Simulation summary

Nb3Al5As (C2, no. 5) | DFT (LDA) | DOS near E_F (about ±0.2 eV): 0.371 states/eV per atom
CdIr2Sn2 (P-3m1, no. 164) | HISS | DOS near E_F (about ±0.2 eV): 0.287 states/eV per atom | G_VRH: 60.79 GPa | Young's modulus E in the Hill approximation: 162.0 GPa | C11: 227.7 GPa | C12: 116.1 GPa | C13: 122.5 GPa
NbFeNiSi2 (I-4m2, no. 119) | DFT (r2SCAN) | DOS near E_F (about ±0.2 eV): 0.522 states/eV per atom
YHfRuAg (P4mm) | hybrid DFT (HSE06) | DOS near E_F (about ±0.2 eV): 0.524 states/eV per atom | ⟨v_F⟩: 4.623 10⁵ m/s
ZnLa3O (Pm-3m, no. 221), fixed MgLa3O cell | vdW-DF2 (remark: doubtful) | DOS near E_F (about ±0.2 eV): 0.792 states/eV per atom
CoAuIn (Imma, no. 74) | hybrid DFT (HSE06) | DOS near E_F (about ±0.2 eV): 0.414 states/eV per atom | G_VRH: 56.09 GPa | Young's modulus E in the Hill approximation: 145.0 GPa | ν_VRH: 0.293 | longitudinal sound velocity v_l (polycrystalline): 4.109 km s⁻¹ | aggregate shear-wave velocity V_S: 2.225 km s⁻¹
gamma-TiCu (P4/nmm, no. 129), +1.2% (100) biaxial strain | GAM | DOS near E_F (about ±0.2 eV): 0.647 states/eV per atom | ⟨v_F⟩: 3.617 10⁵ m/s | energy relative to the unstrained structure: 1.793 meV/atom | average of the two in-plane principal stresses (tension taken as positive): 1.726 GPa
LiRh2Ga (Fm-3m, no. 225) | GAM | DOS near E_F (about ±0.2 eV): 0.786 states/eV per atom | ⟨v_F⟩: 4.793 10⁵ m/s
TiAgCo4 (F-43m, no. 216) | rev-vdW-DF2 (remark: doubtful) | DOS near E_F (about ±0.2 eV): 1.382 states/eV per atom | spin polarization near E_F: -69.77 % | largest atomic spin magnetic moment: 1.338 Bohr magnetons
TaAu3 (P63/mmc, no. 194), fixed TaRh3 cell | hybrid DFT (HSE06) (remark: doubtful: the average over energy may be far from the value at the Fermi level itself, and can even change the other way) | DOS near E_F (about ±0.2 eV): 0.460 states/eV per atom
CdSnZn2Te4 (C2/m, no. 12), (010) plane strained biaxially by +3%, remaining dimensions unchanged | BLYP | DOS near E_F (about ±0.2 eV): 0.174 states/eV per atom
RhCu2Al4 (Cmmm, no. 65) | DFT (LDA) | DOS near E_F (about ±0.2 eV): 0.238 states/eV per atom
CuGe4SSe4 (R3m, no. 160) | WC | DOS near E_F (about ±0.2 eV): 0.339 states/eV per atom
Zr2RuVN4 (P3m1, no. 156) | TPSS | DOS near E_F (about ±0.2 eV): 0.566 states/eV per atom
InSnSb2 (Cmmm, no. 65) | DFT (r2SCAN) | DOS near E_F (about ±0.2 eV): 0.578 states/eV per atom | ⟨v_F⟩: 8.412 10⁵ m/s
Ta2Zr2VN5 (P-6m2, no. 187) | HISS | DOS near E_F (about ±0.2 eV): 0.307 states/eV per atom
Pt3Mg (Cmmm, no. 65) | rev-vdW-DF2 | DOS near E_F (about ±0.2 eV): 0.721 states/eV per atom | ⟨v_F⟩: 5.097 10⁵ m/s | G_VRH: 79.86 GPa | Young's modulus E in the Hill approximation: 211.6 GPa | ν_VRH: 0.325 | longitudinal sound velocity v_l (polycrystalline): 4.324 km s⁻¹
Ta2Nb2CN (P-3m1, no. 164), fixed Ta2Mo2CN cell | DFT-PBEsol | DOS near E_F (about ±0.2 eV): 0.352 states/eV per atom | intraband plasma frequency ω_p (isotropic average): 5.072 eV | unscreened plasma energy in the basal plane: 4.903 eV | ħω_p,c: 5.392 eV | ρ_0λ averaged over transport directions: 11.52 10⁻¹⁶ Ω m² | ρλ figure of merit for basal-plane transport: 11.87 10⁻¹⁶ Ω m²
Ta2W3C5 (Amm2, no. 38) | DFT-PBEsol | DOS near E_F (about ±0.2 eV): 0.517 states/eV per atom | G_VRH: 224.9 GPa | Young's modulus E in the Hill approximation: 559.9 GPa | ν_VRH: 0.244 | longitudinal sound velocity v_l (polycrystalline): 6.626 km s⁻¹ | aggregate shear-wave velocity V_S: 3.853 km s⁻¹
Ti3MoN4 (P-6m2, no. 187) | HISS+SOC | DOS near E_F (about ±0.2 eV): 0.268 states/eV per atom
Zr3Mo2 (R-3m, no. 166) | DFT (r2SCAN) | DOS near E_F (about ±0.2 eV): 0.936 states/eV per atom | intraband plasma frequency ω_p (isotropic average): 3.972 eV | ħω_p,c: 4.615 eV | ρ_0λ averaged over transport directions: 11.82 10⁻¹⁶ Ω m² | ρλ figure of merit for basal-plane transport: 13.89 10⁻¹⁶ Ω m² | ρλ along the c-axis: 9.112 10⁻¹⁶ Ω m²
ZrAuCuZn (F-43m) | rMS-RPBEl | DOS near E_F (about ±0.2 eV): 0.352 states/eV per atom | ⟨v_F⟩: 5.599 10⁵ m/s
VPt (P4/mmm, no. 123), +1% (001) biaxial strain | LAK | DOS near E_F (about ±0.2 eV): 0.668 states/eV per atom | ⟨v_F⟩: 4.549 10⁵ m/s | energy relative to the unstrained structure: 3.848 meV/atom | average of the two in-plane principal stresses (tension taken as positive): 4.559 GPa
Sr2Ru4Ge2AsP (Amm2, no. 38), +1% (100) biaxial strain | AM05 | DOS near E_F (about ±0.2 eV): 0.448 states/eV per atom | energy relative to the unstrained structure: 2.183 meV/atom | average of the two in-plane principal stresses (tension taken as positive): 1.944 GPa
AgAl3 (Pmmm) | DFT (r2SCAN) | DOS near E_F (about ±0.2 eV): 0.308 states/eV per atom | G_VRH: 33.52 GPa | Young's modulus E in the Hill approximation: 90.03 GPa | ν_VRH: 0.343 | longitudinal sound velocity v_l (polycrystalline): 5.404 km s⁻¹ | aggregate shear-wave velocity V_S: 2.643 km s⁻¹
TiTaNi2Al4 (Pmm2, no. 25) | optPBE-vdW | DOS near E_F (about ±0.2 eV): 0.732 states/eV per atom
Nb2RuNi (P4/mmm, no. 123), fixed W2RuNi cell | r2SCAN+rVV10 | DOS near E_F (about ±0.2 eV): 0.762 states/eV per atom | ⟨v_F⟩: 5.783 10⁵ m/s | largest atomic spin magnetic moment: 0.000 Bohr magnetons
Sc2Mn3Ir (R-3m, no. 166) | AM05 | DOS near E_F (about ±0.2 eV): 1.229 states/eV per atom | spin polarization near E_F: 15.49 % | largest atomic spin magnetic moment: 0.326 Bohr magnetons
Cu3Si (tricopper silicide) (P4/mmm, no. 123), fixed Ru3Si cell | hybrid DFT (HSE06) | DOS near E_F (about ±0.2 eV): 0.240 states/eV per atom | ⟨v_F⟩: 9.185 10⁵ m/s
ScIrAg6 (Fm-3m, no. 225) | PBEsol+SOC (remark: doubtful) | DOS near E_F (about ±0.2 eV): 0.569 states/eV per atom
YHfAs (P4/nmm, no. 129) | hybrid DFT (HSE06) | DOS near E_F (about ±0.2 eV): 0.608 states/eV per atom | G_VRH: 60.51 GPa | Young's modulus E in the Hill approximation: 151.6 GPa | C11: 156.4 GPa | C12: 91.84 GPa | C13: 56.28 GPa
MoAl (P63/mmc, no. 194) | hybrid DFT (HSE06) | DOS near E_F (about ±0.2 eV): 0.444 states/eV per atom | ⟨v_F⟩: 8.412 10⁵ m/s